DFT results

Li2BiO3 in C2 by r²SCAN → magnetization M 0.00 μB/atom
Br3Fe in R-3 by r2SCAN+U → magnetization M 0.00 μB/atom